{"compound": "willemite-II Si3N4", "method": "PBE", "remark": "doubtful: it includes the strain energy of another functional's geometry", "energy relative to the P63/m structure [meV/atom]": 99.22}